isolated slab with 2 metal-atom layers built from bulk P21/c ZrO2 in the (001) orientation, with 2 H2O taken up on each face per 27 Å² cell by LDA on r2SCAN+rVV10 geometries (remark: the same calculation in r2SCAN+rVV10 missed its lab check; the bare film is only metastable) -> adsorption energy per H2O relative to the bare film (negative if favorable) -1.991 eV
α-quartz silicon dioxide [P3_221], substitutional Tc on the Si site, net spin 1 μB at charge +2 and 2 μB at charge +1 by r²SCAN -> mass-weighted structural difference ΔQ = (Σ mi ΔR_i²)^½ between charge states +2 and +1 2.20 amu^½ Å, ΔR_max between charge states +2 and +1 0.26 Å